DFT results

1. wurtzite GaN (space group P63mc), Mn on Ga's site next to a vacancy of Ga, charge +1, spin 2, about C1 symmetry, nucleus: Ga with 4 N at 1.93 to 1.97 Å, 6.1 Å from the atom with the most spin: DD-PBE0 on HSE06 geometries (remark: a state with opposed spins is lower; the ground state is unsure; the isotropic part lacks core polarization) isotropic hyperfine parameter a(⁶⁹Ga) -22.0 MHz, axial hyperfine coupling constant b of ⁶⁹Ga (with A∥ = a + 2b) 0.18 MHz